Simulation summary

Within rVV10, TiSn2S2Se4 in P-3m1 is found to have a VRH shear modulus G of 17.52 GPa, a Hill Young's modulus EH of 45.12 GPa, a C11 of 102.9 GPa, a C12 of 28.72 GPa, a C13 of 16.22 GPa and a C33 of 36.00 GPa.